Computed values

## the reaction Ru(Me-amd)* + O* → Ru* + CH3NC(CH3)(O)NCH3* on Ru(10-15), Me-amd: N,N'-dimethylacetamidinate
rev-vdW-DF2 results
remark: this method puts whole depositions too far uphill
energy of reaction with all species adsorbed separately: 1.20 eV